Computed values

CH3 adsorbed on Al/Ni-terminated NiAl(110) precovered with 3.0 Me-amd per nm², 1.64 nm² cell, Me-amd: N,N'-dimethylacetamidinate; r2SCAN+rVV10//rev-vdW-DF2 (remark: the same calculation in rev-vdW-DF2 missed its lab check on clean surfaces); chemisorption or physisorption energy (negative if bound): -1.64 eV
diffusion of the pair of substitutional Si and a vacancy on Ta sites along the (0001) twin boundary in WC-type TaN; DFT-r2SCAN (remark: not checked against measurements; not relaxed in its magnetic state); segregation energy of the defect from the TaN lattice interior (negative = trapped at the boundary): -1.00 eV
reaction H2* + F* → HF* + H* on Ru/Si-terminated CsCl-type RuSi(110) precovered with 15.4 F per nm², supercell area of 0.97 nm²; RPBE//rev-vdW-DF2 (remark: the layer has a lower arrangement that the search missed; the surface itself rearranges; the layer rearranges into a lower form than its reference; the search may have missed a lower arrangement of the layer; may include a further rebuilding of the surface; the layer is metastable); transition-state energy relative to that on the clean surface, both referenced to the gas phase: 1.15 eV
a-InGaZnO4 (low density, 5.53 g/cc), O atom (neighbours Ga at 1.86 Å (which has 4 O), Zn at 2.01 Å (3 O), Zn at 2.04 Å (4 O), In at 2.56 Å (6 O); 2.45 Å from the defect) at an O vacancy (charge +2; the missing O was bonded to 2 Ga and 2 Zn; nearest metals Zn at 2.1 Å, Ga at 2.3 Å, Ga at 2.4 Å, Zn at 2.4 Å and Ga at 2.9 Å); r2SCAN with half a core hole (remark: such values missed their lab check; a learned potential made the glass); ΔE_onset (O K-edge XAS, relative to the same atom without the defect): -0.77 eV; shift in the center of gravity of the O K-edge absorption relative to the same atom without the defect: -0.26 eV
Al(111) with one in four surface atoms substituted by Cu; DFT-PBEsol (remark: the added element's arrangement is assumed); vacuum work function: 4.08 eV
gas-phase ligand exchange TaH3Cp2 + Al(CH3)3 → TaH3(CH3)Cp + Al(CH3)2Cp; PW6B95-D3(BJ)//ωB97X-D3(BJ) (remark: not checked against measurements; the saddle lies below the separated products); enthalpic barrier at 298 K from infinitely separated reactants along the singlet reaction path: 135.7 kJ mol⁻¹
gallium antimonide, Fe_{i}; DD-RSH-CAM; nearest-neighbor Fe-Ga distance (charge state +2): 2.76 Å; nearest-neighbor Fe-Ga distance (charge state +1): 2.67 Å
beta-Ga2O3 (space group C2/m), Hf on Ga's site next to interstitial O, charge 0, spin 1/2, on the Ga site with 6 O at a mean 2.00 Å, about C1 symmetry, nucleus: Ga with 5 O at 1.86 to 2.00 Å, 2.0 Å from the atom with the most spin; DFT-HSE06 (remark: this charge is never the stable one); ⁶⁹Ga nuclear quadrupole coupling eQV_zz/h: 21.3 MHz; quadrupolar asymmetry parameter ηQ: 0.37; local spin population from Voronoi analysis: -0.010 electrons; integrated s spin density inside the atomic PAW sphere: -0.005 electrons; p contribution to the site's PAW-sphere spin magnetisation: -0.008 electrons; atomic d spin population ρd (PAW sphere): 0.001 electrons